Calculated properties

Crystal  Space group  System  Functional  Remark  Result
reaction Sc(Me-amd)3* → Sc(CH3NC(CH3)NCH2)(Me-amd)2* + H* on Al/Sc-terminated Al3Sc(111) precovered with 15.3 Al per nm²  -  2.03 nm² cell, Me-amd: N,N'-dimethylacetamidinate  harmonic transition-state theory on rev-vdW-DF2  this method missed its lab check on clean surfaces' barriers; the surface itself rearranges; the layer rearranges into a higher form than its reference, and a lower one may exist; may be too fast, as any rise to the separated fragments isn't counted  log10 of the forward rate constant in s⁻¹ at 200 °C -3.0; log10 of the forward rate constant in s⁻¹ at 300 °C -0.3; log10 of the forward rate constant in s⁻¹ at 400 °C 1.6; log10 of the reaction probability per incident gas molecule at 300 °C 0.0
a-HfO₂ on monolayer WS₂  -  O atom (bonded to 1 H at 0.96 Å and 2 Hf at 2.09 to 2.26 Å; bonded to the added H; 1.3 Å into the amorphous HfO2 from the interface) at interstitial H (charge +1; 0.5 Å into the amorphous HfO2 from the interface) in a stack  HSE06 ΔSCF on HSE06+D3(BJ) geometries  atoms' shifts narrowly missed their lab check; one small model of the interface  O 1s core-level shift relative to the same atom in the defect-free structure 2.39 eV
reaction of H₃PO₄ with Al(OH)₂(H₂O)–AsH₂ (model compound for AlAs) that cleaves the Al–As linkage in aqueous solution  -  explicit solvation by 3 further H2O, 1 mol dm⁻³ etchant, mechanism in which the metal first coordinates the new ligand  LC-ωPBE-D3(BJ)/SMD//B3LYP-D4  this method missed its lab check; the change with temperature is unreliable; the metal has fewer neighbors than in many solids, so may react far more easily than its film; the metal may hold too few waters; ωB97M-V's barriers on metals are below measured ones  decadic logarithm of the Eyring–Polanyi rate per bond in s⁻¹ at 80 °C with etchant at 1 mol dm⁻³ 6.1; decadic logarithm of the Eyring–Polanyi rate per bond in s⁻¹ at 160 °C with etchant at 1 mol dm⁻³ 7.1
Co monomer on Cu(100) with a quarter of the first-layer atoms replaced by Ru  -  -  transition-state theory on PBEsol  not checked against measurements; the added element's arrangement is assumed; the prefactor is assumed, and may be tenfold off  adatom-surface atom exchange rate per path at 25 °C 0.20 s⁻¹; adatom-surface atom exchange rate per path at 100 °C 97 s⁻¹; adatom-surface atom exchange rate per path at 250 °C 110000 s⁻¹; adatom-surface atom exchange rate per path at 400 °C 5.6e+06 s⁻¹
amorphous In-Ga-Zn oxide (In:Ga:Zn = 1:2:1)  -  Ga atom (with a share of the trapped electrons; neighbours O at 1.87, 1.90 and 1.98 Å; nearest metal In at 2.66 Å; 1.6 Å from the defect) at an O vacancy (charge 0; the missing O was bonded to 1 In and 2 Ga; nearest metals Ga at 1.6 Å, In at 1.9 Å, Ga at 2.4 Å, Zn at 2.8 Å and In at 3.6 Å)  HSE06 ΔSCF on r2SCAN geometries  not checked against measurements; a learned potential made the glass  E_B(Ga 2p) − ⟨E_B(Ga 2p, defect-free film)⟩ -0.45 eV
Ir  Fm-3m  cleavage through a sheet of Cu on Ir sites in the (111) plane, 3.91 Cu per nm² or 1 per 4 primitive cells of the plane, neutral cell, cut between atomic planes 2.22 Å apart  r2SCAN+rVV10 on r2SCAN geometries  not checked against measurements  relaxed work of separation W_sep (both surfaces combined) 5.75 J m-2
WC  #187  vacancy-assisted Ir migration, W-substitutional, in a pair with V_W, rich limits at Δμ_i = 0 or zero vacancy formation energy, whichever is reached first, without other compounds  r²SCAN  this method missed its lab check; diffusion in real samples may be far faster  Q with thermal equilibrium vacancies (W-rich limit) 10.14 eV; Q with thermal equilibrium vacancies (C-rich limit) 9.68 eV
amorphous 3:2:1 indium-gallium-zinc oxide  -  Ga atom (bonded to 4 O at 1.82 to 1.90 Å), defect-free, melt-quenched sample 3  r²SCAN  such values missed their lab check; a learned potential made the glass  ⁷¹Ga quadrupolar coupling constant C_Q -20.5 MHz; asymmetry parameter η of the electric field gradient tensor 0.33
WSSe (S-W-Se upward) sliding atop WSSe (Se-W-S upward) from AbA BcB to AbA CaC stacking  -  with +2% biaxial strain applied, stacking notation starts at the bottom, capitals mark anions  rev-vdW-DF2  not checked against measurements; sensitive to the choice of valence shells  FK-model line energy of a shear stacking boundary 0.957 eV/nm; γ_DW (tensile, Frenkel-Kontorova) 1.512 eV/nm; width of a tensile domain wall in the Frenkel–Kontorova model 5.92 nm
amorphous SrTiO₃ with one added Mo atom  -  net charge +4, Fermi energy at midgap, cell average over ground-state sites  r2SCAN+rVV10 on r2SCAN geometries  not checked against measurements; a learned potential made the glass  solution energy with respect to elemental bulk Mo -0.99 eV; E_sol (ref. free Mo atom) -6.98 eV
H₃PO₄-induced splitting of the Si–N bond in a water-solvated silicon nitride cluster (Si(OH)₃-NHSiH₃)  -  cluster-continuum, 1 added explicit waters, etchant at 1 M, addition–elimination via an adduct  LC-ωPBE-D3(BJ)/SMD//B3LYP-D4  this method missed its lab check; the change with temperature is unreliable; ωB97M-V's Si-N barriers are far below those from measured etch rates  decadic logarithm of the Eyring–Polanyi rate per bond in s⁻¹ at 80 °C with etchant at 1 mol dm⁻³ 6.1; decadic logarithm of the Eyring–Polanyi rate per bond in s⁻¹ at 160 °C with etchant at 1 mol dm⁻³ 5.4
reaction MoH2(EtCp)2* → MoH2(EtCp)* + (EtCp)* on Mo(110) precovered with 9.1 O per nm²  -  slab area 1.75 × 10⁻¹⁴ cm² per cell  harmonic transition-state theory on optB88-vdW//rev-vdW-DF2  the same calculation in rev-vdW-DF2 missed its lab check on clean surfaces' barriers; may be too fast, as any rise to the separated fragments isn't counted  log10 γ (reaction probability per gas-phase collision with the surface, no blocking by the layer, 300 °C) 0.0
GaN(0001) with three OH and one H₂O per four outermost Ga atoms, one on each  -  C atom (in C3H9Si; bonded to 3 H and Si; one of 3 alike) of the adsorbed product of the step O-H* + SiMe3(NMe2) → O-SiMe3* + HNMe2, adsorbed at an areal density of 0.95/nm²  r2SCAN ΔSCF on r2SCAN+rVV10 geometries  not checked against measurements; the slab has an unscreened polarization field; the surface is metastable, as it has a lower form; the product may have lower forms  initial-state contribution to ΔE_B(C 1s), referenced to the C site with one Si and 3 H neighbors in (CH3)3SiN(CH3)2(g) 0.13 eV
a-InGaZnO₄ (low density, 5.24 g/cc)  -  O atom (bonded to 1 In and 2 Ga; 2.52 Å from the defect) at an O vacancy with one H 2.1 Å away (charge -1; as H on metal; the missing O was bonded to 2 Ga and 1 Zn; the metals nearest to the vacant site are Ga at 1.4 Å, Ga at 1.4 Å, Zn at 1.9 Å, Ga at 3.8 Å and In at 3.8 Å)  r²SCAN  such values missed their lab check; a learned potential made the glass; metals trap two of the electrons, and in HSE06 such forms are almost never as stable as charge +1  C_Q(¹⁷O) 4.93 MHz; asymmetry parameter η of the electric field gradient tensor 0.38
amorphous In-Ga-Zn oxide (In:Ga:Zn = 1:3:6)  -  O atom (bonded to 1 Ga and 3 Zn; 3.22 Å from the defect) at an O vacancy (charge +2; the missing O was bonded to 1 Ga and 3 Zn; nearest metals Zn at 1.7 Å, Ga at 2.3 Å, Ga at 2.6 Å, Zn at 2.8 Å and Zn at 2.8 Å)  r²SCAN  such values missed their lab check; a learned potential made the glass; includes a lasting rearrangement of the glass; the sign means little, as η is near 1  C_Q(¹⁷O) 3.81 MHz; asymmetry parameter η of the electric field gradient tensor 0.92
B-substituted ZnO (P63mc, Zn-site dopant fraction 1.39%, dopant density 5.9×10²⁰ cm⁻³)  -  non-SOC calculation, ordered array of neutral impurities, host at its undoped r2SCAN lattice constants  r²SCAN  not checked against measurements  free-electron-to-donor ratio n/N_D 1
the gas-phase insertion Mo((CH3)3CN)2Cl2 + SiF2 → Mo((CH3)3CN)2(SiClF2)Cl  -  -  ωB97X-D3(BJ)  -  Hirshfeld charge of the molybdenum atom in the product 0.59 e; Hirshfeld charge of the silicon atom in the product 0.33 e
shorted MIM capacitor with a wurtzite AlN(0001) dielectric and Pt(111) electrodes  -  8 cation planes thick, fcc Pt strained to fit the film, single domain, with 1/3 F added for each outermost cation at its top interface, polarized away from the top interface  LDA on r2SCAN+rVV10 geometries  not checked against measurements; an interface reacted; an electrode reconstructed in the reference capacitor; includes any change in the interface's reconstruction  energy change from the stoichiometric interface (relative to F2 at 0 K, uncorrected) -1.60 eV per F added
Nb₃Al  #223  free-standing [111] nanowire (d = 0.77 nm), 24 atoms per unit cell, composition Al₆Nb₁₈  r²SCAN  -  proportion of bulk bonds up to 3.49 Å long missing from the unrelaxed as-cut structure 37 %; proportion of under-coordinated atoms in the unrelaxed, as-cut geometry 88 %
dimerized Si(100) (2×1) with a monolayer of H, one on each dimer atom  -  V atom (in C6H14O3V; bonded to 3 O, and to Si of the surface) of the adsorbed product of the step Si-H* + VO(OiPr)3 → Si-VO(OiPr)2* + iPrOH, adsorbed at an areal density of 0.85/nm²  r2SCAN on r2SCAN+rVV10 geometries  the product may have lower forms  atoms-in-molecules (AIM) charge on V in the ground state 1.87 e
a-GaZnO (Ga:Zn = 5:1)  -  Ga atom (bonded to 5 O; to 4 O without the defect; 3.33 Å from the defect) at interstitial H (charge -1; as a hydroxyl; nearest metals Zn at 2.5 Å, Ga at 2.5 Å, Ga at 2.5 Å, Ga at 2.6 Å and Ga at 2.8 Å)  r²SCAN  not checked against measurements; a learned potential made the glass; metals trap two of the electrons; includes a lasting rearrangement of the glass; without the cell's charged background, about 0.2 eV higher per unit of positive charge; with the core hole its sign may differ  Ga 1s binding energy shift without final-state effects, relative to the Ga average in the defect-free film -0.26 eV; Ga 1s binding energy shift without final-state effects, relative to the same atom in the absence of the defect -0.14 eV
4H-SiC  -  Ru interstitial (Ruᵢ), spin magnetic moments of 0 and 1 μB in charge states 0 and -1, respectively  r²SCAN  one charge is never the lowest (negative U); such values missed their lab check  PL band width W(0 K) for hole capture by the -1 state 0.26 eV
α-Al₂O₃(0001) bearing 15.3 bridging OH per nm² (hydroxylated)  -  reaction O-Ti(OiPr)3* + H2O → O-Ti(OH)(OiPr)2* + iPrOH (co-reactant's ligand exchange; following O-H* + Ti(OiPr)4 → O-Ti(OiPr)3* + iPrOH; the grafted Ti is bonded to one O and two OH of the surface), simulation box cross-sectional area: 1.37 nm2  transition-state theory on r2SCAN+rVV10  this method missed its lab check on barriers  log10 reaction rate (s⁻¹ per free site, from the gas, 1 Torr, 100 °C) -2.0; log10 reaction rate (s⁻¹ per free site, from the gas, 1 Torr, 200 °C) -1.2; log10 reaction rate (s⁻¹ per free site, from the gas, 1 Torr, 300 °C) -0.7; log10 reaction rate (s⁻¹ per free site, from the gas, 1 Torr, 400 °C) -0.4; log10 of the rate constant (s⁻¹) for reaction from the adsorbed state at 100 °C -1.4; log10 of the rate constant (s⁻¹) for reaction from the adsorbed state at 200 °C 1.5
O vacancy near the interface of HfO₂/SiO₂ on Si(110)  -  2.0 Å into the amorphous SiO2 from interface 3, the second interface of SiO2 with HfO2, total charge +1, reaction: H in the O vacancy → the vacancy + H on a nearby anion  HISS + transition-state theory with a kT/h prefactor  one path at one site in one model; the products have a lower arrangement; not checked against measurements  log10 k_−1 (k_−1 in s⁻¹, reverse step, ZPE-corrected) at 125 °C 8.2; log10 k_−1 (k_−1 in s⁻¹, reverse step, ZPE-corrected) at 400 °C 10.4